Computed values

| formula | symmetry | case | theory | result |
|---|---|---|---|---|
| TaSiTe | P4/nmm | neutral silicon-on-tellurium antisite defect, pure-element reservoirs, 24-atom supercell | rVV10 | formation energy 1.2 eV |
| CaPdAuAg | I-4m2 | (100) surface, 8.3 Å film | PET-OMat-S (machine-learned potential) | surface energy 0.7 J/m2 |
| Ca5Bi2O2 | P4/mmm | - | SCAN | mean electron effective mass 0.18 m_e |
| LaIr2In2 | I4/mmm | - | PET-MAD-S 1.6 (machine-learned potential) | volume 22 Å³/atom |